Compound & Symmetry & System & Method & EA [eV] & experiment \\
\hline
CsCl-type RbI & - & (110) surface, 18.5 Å thick film & PBEsol & 1.8 & RbI (Fm-3m): electron affinity = 1.1 eV \\
hexagonal ZnTe & P63mc, hexagonal & (10-10) surface, 11.1 Å thick film & LDA & 3.9 & ZnTe (F-43m): electron affinity = 3.5 eV (300 K) \\
CuPt-ordered GaAlAs2 & - & (11-20) surface, 12.1 Å thick film & HSE06@PBE & 3.9 & - \\
α-ZnCl2 & - & (110) surface, 10.3 Å thick film & PBE & 4.1 & - \\